Compound  Space group  Method  Remark  Longitudinal speed of sound in a polycrystal [km/s]  Transverse speed of sound in a polycrystal [km/s]  Elastic Debye temperature [K]  measured
rubidium zinc mercury fluoride Rb2ZnHgF6  No. 225  PET-MAD-S 1.6 (machine-learned potential)  -  4.184  2.028  269.1  -
RhZn7 intermetallic  No. 225  MACE-MPA-0 (machine-learned potential)  -  4.155  2.050  281.9  -
Ti6PdPt intermetallic  No. 200  EAM (force field)  -  4.809  1.933  251.8  -
antiperovskite Sr3SnO  Pm-3m  DFT (LDA)  -  4.687  2.899  323.4  -
hcp Cu  -  DFT (LDA)  -  5.279  2.530  380.8  Cu (Fm-3m): longitudinal speed of sound = 4560 m/s, transverse speed of sound = 2325 m/s (293 K); Cu (phase not stated): Debye temperature = 310 K (100 to 300 K, calorimetric, chosen to fit specific heat at 100-300 K)
CaCe2O4  Fd-3m  MACE-MPA-0+D3(BJ) (machine-learned potential)  -  5.061  2.301  297.9  -
TiFeNiGa intermetallic  No. 216  PET-OMat-S (machine-learned potential)  not the ground state  5.471  2.458  355.0  -
zirconium sulfide ZrS  No. 194  GFN1-xTB (tight binding)  doubtful: it relaxed to a cell whose proportions differ from the given one's by over 8%  3.804  1.769  217.7  -
L10 FePt  -  DFT-PBEsol  -  4.936  2.650  370.9  FePt (L1_0, P4/mmm): Debye temperature = 340 K (correlated Debye model)
HfPdCuIn  F-43m  PET-OMat-S (machine-learned potential)  -  4.022  1.835  238.7  -
LaNi4Ag intermetallic  No. 216  PET-OMat-S (machine-learned potential)  -  4.484  2.216  299.9  -
tantalum manganese aluminum boride TaMn2AlB4  No. 47  DFT-PBEsol  -  7.459  4.549  714.5  -